First-principles data

compound & symmetry & functional & calculated E$_{gap}$ [eV] \\
\hline
Ba$_2$Pt$_4$AgAs$_3$ & P$\bar{4}$m2 & DFT (r2SCAN) & 0.00 \\
Ba$_2$CePaS$_6$ & P2$_1$/c & hybrid DFT (HSE06) & 2.92 \\
C$_6$H$_3$Ag$_2$ClO$_4$S & P2$_1$/c & hybrid DFT (HSE06) & 3.11 \\
TiVRu & Cmcm & DFT (r2SCAN) & 0.00 \\
CsRbK$_2$OI$_2$ & I4mm & hybrid DFT (HSE06) & 2.57 \\
Co2NiPt & Pmma & hybrid DFT (HSE06) & 0.00 \\
C$_{26}$H$_{34}$N$_8$NiO$_6$S$_2$ & P$\bar{1}$ & hybrid DFT (HSE06) & 2.82 \\
YAgSnS$_3$ & Pnma & hybrid DFT (HSE06) & 1.81 \\